{"formula": "gas-phase dissociation SnH3(OiPr) → SnH3 + OiPr", "xc": "PBE0-D3(BJ)//ωB97X-D3(BJ)", "remark": "not checked against measurements", "0 K bond dissociation energy [eV]": 3.15}
{"formula": "self-trapped holes (peroxide, charge state +2) in amorphous In-Ga-O (In:Ga = 1:1)", "case": "on atoms within a few Å of an O site at the top of the valence band, originally bonded to In at 2.00 Å, In at 2.04 Å", "xc": "r2SCAN", "remark": "a learned potential made the glass; not checked against measurements, and a related check on crystals missed; one site in one model; includes a lasting rearrangement of the glass", "(2+/0) charge transition level below the CBM [eV]": 1.24, "(2+/0) charge transition level above the VBM [eV]": 0.18}
{"formula": "amorphous SiO2 surface with an OH density of 4.1 nm⁻²", "case": "reaction O-[C6H15Si]* + HfCl4 → O-HfCl3* + [C6H15Si]Cl at a full inhibitor layer of butyl(dimethylamino)dimethylsilane (bound by SiMe2(nBu)(NMe2) + H* → SiC6H15* + C2H7N; 2.1 per nm²), 1.45 nm² of surface per supercell", "xc": "ωB97M-V//r2SCAN+rVV10", "remark": "not checked against measurements; one patch of a glass that a learned potential made; the slab has a lower form", "transition-state level, with the zero of energy at the separated reactants [eV]": 1.01, "Ea from the adsorbed state [eV]": 1.98, "reaction energy before product desorption, relative to the separated reactants [eV]": 0.30, "overall energy change of reaction from isolated reactants to isolated products [eV]": 0.74}
{"formula": "cluster of 6 Cu atoms on Si(111) with each top Si atom bonded to one CH3", "case": "putative global minimum, unreacted with the surface", "xc": "rev-vdW-DF2", "remark": "the same calculation in r2SCAN+rVV10 missed its lab check", "formation energy per atom relative to the bulk metal [eV]": 1.62, "binding energy per atom relative to free atoms (positive = bound) [eV]": 1.97, "energy to split into supported clusters of 4 and 2 atoms [eV]": 2.18, "energy to split into supported clusters of 3 and 3 atoms [eV]": 3.20}
{"formula": "gaseous YI2", "case": "name: yttrium diiodide", "xc": "PBE0-D3(BJ)//ωB97X-D3(BJ)", "remark": "not checked against measurements; probably a little low, as the bonds to iodine come out too short", "vertical electron affinity (VEA) [eV]": 1.38, "VDE of the anion [eV]": 1.58}
{"formula": "HN(CH3)2(ads) → N(CH3)2(ads) + H(ads) on Al3Sc(111) with mixed Al/Sc termination", "xc": "harmonic transition-state theory on rev-vdW-DF2", "remark": "this method missed its lab check on barriers", "log10 of the rate constant of the forward reaction in s⁻¹ at 200 °C": 4.3, "log10 of the rate constant of the forward reaction in s⁻¹ at 300 °C": 6.0, "log10 of the rate constant of the forward reaction in s⁻¹ at 400 °C": 7.1, "base-10 logarithm of the per-site reverse rate constant in s⁻¹ at 300 °C and unit coverages": 4.3, "log10 of the reaction probability per incident gas molecule at 300 °C": -1.3}
{"formula": "single W adatom on In-substituted Ru(0001) (In in 1/4 of the top layer)", "xc": "transition-state theory on r2SCAN+rVV10 with PBEsol's prefactor", "remark": "not checked against measurements; the slab's magnetism may be an artefact; the added element's arrangement is assumed", "hopping rate per path in the easiest direction at 25 °C [s⁻¹]": 6e-29, "hopping rate per path in the easiest direction at 100 °C [s⁻¹]": 9.1e-21, "hopping rate per path in the easiest direction at 250 °C [s⁻¹]": 1.9e-11, "hopping rate per path in the easiest direction at 400 °C [s⁻¹]": 2.9e-06}
{"formula": "the hcp Re(0001) / hcp Ru(0001) junction", "case": "listed from the bottom up, strained by up to 1%, close-packed rows parallel", "xc": "PBEsol + Landauer transport", "remark": "the same calculation in r2SCAN missed its lab check; an idealized interface; may not be converged", "AR [fΩ m²]": 0.411, "average probability that an electron coming from the lower Re is reflected [%]": 39.0, "mean reflection coefficient for electrons arriving from the top Ru layer [%]": 40.9, "G/A (Landauer) [×10¹⁵ S/m²]": 0.9718}
{"formula": "a-In–Ga–Zn–O with cation ratio In:Ga:Zn = 3:1:2", "case": "Zn atom (bonded to 4 O; 3.42 Å from the defect) at an O vacancy (charge +2; the missing O was bonded to 3 In and 1 Zn; nearest metals In at 2.4 Å, In at 2.4 Å, In at 2.4 Å, Zn at 2.9 Å and In at 3.2 Å)", "xc": "r2SCAN", "remark": "not checked against measurements; a learned potential made the glass; without the cell's charged background, about 0.2 eV higher per unit of positive charge; with the core hole its sign may differ", "initial-state Zn 1s core-level shift (CLS) from the mean Zn binding energy in the defect-free film [eV]": 0.51, "initial-state contribution to the Zn 1s binding energy shift, referenced to the same atom with no defect present [eV]": 0.45}
{"formula": "zinc-blende ZnSe", "case": "P_i, under the most favourable growth conditions for the dopant, Δμ_P = 0 eV relative to the elemental phase", "xc": "r2SCAN with HSE06 band edges", "remark": "a lower state may be missing; an unsure finite-size correction; not checked against measurements", "defect formation energy ΔHD,q (q = +3, EF = EV) [eV]": 1.96}
{"formula": "a-In–Ga–Zn–O with cation ratio In:Ga:Zn = 5:1:3", "case": "O atom (bonded to 2 In and 2 Zn at 2.02 to 2.13 Å), melt-quench model no. 3, without defects", "xc": "LAK on r2SCAN geometries", "remark": "such values missed their lab check; a learned potential made the glass", "C_Q(¹⁷O) [MHz]": -2.32}
{"formula": "cluster of 3 Ta atoms on the bare TaC(100) surface", "case": "putative global minimum, unreacted with the surface", "xc": "PBEsol", "remark": "the same calculation in r2SCAN+rVV10 missed its lab check; rests on an intact structure that is metastable against reacting with the surface", "per-atom dissociation energy of the supported cluster into isolated adatoms [eV]": 1.32, "adatom detachment energy (one atom, final state an isolated adatom) [eV]": 1.78, "formation energy per atom relative to the bulk metal [eV]": 1.83, "binding energy per atom relative to free atoms (positive = bound) [eV]": 7.10}
{"formula": "the Al adatom on fcc Al(311)", "case": "ideal cut", "xc": "r2SCAN", "remark": "this method missed its lab check; no saddle was resolved above the path's highest minimum; the saddle point is unconfirmed", "migration energy along [0-11] [eV]": 0.37, "activation energy for diffusion parallel to [0-11] (sum of formation and migration energies) [eV]": 0.57}
{"formula": "gas-phase electron-impact dissociative ionization AlCl(OH)2 + e⁻ → OH⁺ + AlCl(OH) + 2e⁻", "xc": "B2GP-PLYP-D3(BJ)//ωB97X-D3(BJ)", "remark": "not checked against measurements", "thermodynamic threshold energy at 0 K [eV]": 18.37}
{"formula": "gaseous Te(NHMe)2⁻", "case": "doublet, anion of: bis(methylamido)tellurium", "xc": "ωB97X-D3(BJ)", "ZPE correction [eV]": 2.862}
{"formula": "HF-mediated Ge–Si bond scission in the SiGe model cluster Ge(SiH3)2F-SiH3 in water", "case": "3 additional explicit water molecules, 1 M etchant, associative mechanism", "xc": "ωB97M-V/SMD//B3LYP-D4", "remark": "this method missed its lab check; the change with temperature is unreliable; ωB97M-V's barriers for Ge and SiGe are far above those from measured etch rates", "Gibbs free energy barrier at 80 °C (largest rise from the reactants or any preceding minimum) [kJ mol⁻¹]": 164.5, "base-10 logarithm of the per-bond Eyring rate in s⁻¹ at 80 °C and an etchant concentration of 1 mol L⁻¹": -11.5}
{"formula": "amorphous InGaZnO4 (a-InGaZnO4)", "case": "O atom (neighbours Ga at 1.85 Å (which has 4 O), Zn at 1.97 Å (4 O), Ga at 2.09 Å (5 O), Zn at 2.11 Å (6 O); 2.4 Å from the defect) at interstitial H (charge 0; as H on metal; nearest metals Zn at 1.7 Å, Ga at 2.2 Å, Zn at 2.8 Å, Ga at 2.8 Å and Ga at 3.0 Å)", "xc": "HSE06 on r2SCAN geometries", "remark": "a learned potential made the glass; this form is never the stable one in HSE06", "A_iso(¹⁷O) [MHz]": -24.6, "principal value of A(¹⁷O) with the smallest magnitude [MHz]": -13.7, "intermediate-magnitude principal value of the ¹⁷O hyperfine tensor [MHz]": -13.9, "largest-magnitude principal value of the ¹⁷O hyperfine tensor [MHz]": -46.3}
{"formula": "the first intermediate in the aqueous cleavage of the Si-O bond of Si(OH)3-OSi(OH)3 (a cluster model of SiO2) by water (helped by acetic acid)", "case": "3 further explicit waters, etchant at 1 mol/L, associative path; at this point: adduct", "xc": "B3LYP-D4/C-PCM", "r(Si–O_leaving) [Å]": 1.790}
{"formula": "1L-AlS (GaSe type) on polar 1L α-In2Se3", "case": "2×2 on √3×√3 cells, rotated by 30°, the polar layer strained to fit, the polar layer's dipole towards GaSe-type AlS, which lies on its fourfold side", "xc": "optB86b-vdW", "remark": "not checked against measurements", "interlayer binding energy [meV/Å^2]": 15.74, "vertical separation between the closest atomic planes of neighboring layers [Å]": 3.400, "vacuum-to-vacuum electrostatic potential step (top minus bottom) [V]": 1.204}
{"formula": "gas-phase reaction TiCl3 → TiCl2 + Cl", "xc": "ωB97M(2)//PBE0-D3(BJ)", "BDE_298 [kJ mol⁻¹]": 433.6}
{"formula": "dissociation of adsorbed TiI2 into adsorbed TiI and I on Si/Ti-terminated C54 TiSi2(131) (a < b < c setting)", "xc": "harmonic transition-state theory on r2SCAN+rVV10//rev-vdW-DF2", "remark": "the same calculation in rev-vdW-DF2 missed its lab check on barriers", "log10 of the rate constant of the forward reaction in s⁻¹ at 200 °C": 3.7, "log10 of the rate constant of the forward reaction in s⁻¹ at 300 °C": 5.2, "log10 of the rate constant of the forward reaction in s⁻¹ at 400 °C": 6.3, "base-10 logarithm of the per-site reverse rate constant in s⁻¹ at 300 °C and unit coverages": 11.1}
{"formula": "a-In–Ga–Zn–O with cation ratio In:Ga:Zn = 1:1:2", "case": "Zn atom (bonded to 4 O at 1.93 to 2.03 Å), melt-quench model no. 3, without defects", "xc": "r2SCAN with semicore states", "remark": "such values missed their lab check; a learned potential made the glass; the sign means little, as η is near 1", "⁶⁷Zn NQCC (C_Q) [MHz]": -16.3}
{"formula": "amorphous In-Ga oxide (In:Ga = 1:5)", "case": "O atom (bonded to 1 In and 2 Ga; 3.90 Å from the defect) at interstitial H (charge -1; as a hydroxyl; nearest metals Ga at 2.5 Å, In at 2.6 Å, Ga at 2.7 Å, Ga at 3.0 Å and Ga at 3.1 Å)", "xc": "HSE06 on r2SCAN geometries", "remark": "such values missed their lab check; a learned potential made the glass; metals trap two of the electrons, and in HSE06 such forms are almost never as stable as charge +1", "C_Q(¹⁷O) [MHz]": 5.63}
{"formula": "amorphous gallium zinc oxide (1:1 Ga:Zn) with one O replaced by N", "case": "n-type limit (EF at the CBM), chemical potentials set by ½N2 and ½O2, original first shell of the O site: Ga at 1.83 Å, Zn at 1.97, 2.07 and 2.31 Å", "xc": "HSE06 (relaxed in HSE06)", "remark": "a learned potential made the glass; not checked against measurements, and a related check on crystals missed; one site in one model", "formation energy in charge state +1 [eV]": 6.17, "formation energy in charge state 0 [eV]": 4.74, "formation energy in charge state -1 [eV]": 3.54}